DFT results

(Be, Si)-codoped w-GaN with Be on 4.17% and Si on 4.17% of cation sites, fully relaxed, single Ga44Be2Si2N48 SQS by r2SCAN+rVV10 → mean Born effective charge of Ga, ⊥ c 2.63 e, mean c-axis Born effective charge of Ga 2.76 e, mean Born effective charge of Be, ⊥ c 1.85 e, mean c-axis Born effective charge of Be 1.97 e, mean Born effective charge of Si, ⊥ c 3.11 e, mean c-axis Born effective charge of Si 3.20 e